r2SCAN+U+rVV10 run on Tl2PbMnCl6 (P-1, No. 2) finished: computed band gap Eg = 3.50 eV
HSE06 run on Au(H5O2)(NO3)4·H2O (C2/c, No. 15) finished: computed band gap Eg = 3.89 eV